First-principles data

Crystal & Symmetry & Functional & Remark & Energy relative to the composition-weighted average of GaAl$_{3}$As$_{4}$ and InAl$_{3}$As$_{4}$ in their Amm2 forms [meV per atom] \\
\hline
InGaAl6As8 & Imm2 & PBE+D3 & doubtful: it includes the strain energy of another functional's geometry & 1.533 \\